| Formula | Symmetry | Method | Result |
|---|---|---|---|
| ZrV₂Pd₄As₄ | Pm | r2SCAN | volume 17.0 Å³ per atom |
| ZrRu3Ga2 | P4/mmm | r2SCAN | heat of formation -0.47 eV atom⁻¹ |